Simulation summary

PBE+D3 predicts that cesium lead iodide (CsPbI3) (I4/mcm) has an average electron effective mass of 0.18 m₀.
DFT (r2SCAN) gives Al3P2As (P3m1) an average electron effective mass of 0.33 m₀.